DFT results

| compound | symmetry | method | remark | energy of mixing from SnSe2 and HfSe2 in the Fdd2 structure [meV/atom] |
|---|---|---|---|---|
| orthorhombic Hf₅SnSe₁₂ | F222, orthorhombic | AM05 | doubtful: it includes the strain energy of another functional's geometry | 29.82 |